Computed values

With r2SCAN+rVV10, we obtain for a free-standing (100) film of 6 cation layers cut from polar orthorhombic (Pca21) ZrO2 (polar axis c, 1×2 cell, bare, doped with 2 Sm for Zr and 1 O vacancy per 51 Å² cell, dopants in the middle layers) (remark: not checked against measurements; the doped film is only metastable) a mean effective coordination number (ECoN) of Sm of 6.1, a mean Sm–ligand bond length of 2.298 Å, an average Bader effective charge of Sm of 2.10 e, a shortest Sm–Sm distance of 3.68 Å, a minimum distance between Sm and the oxygen vacancy of 2.03 Å and an average bond vector change in regions remote from the dopants of 0.13 Å.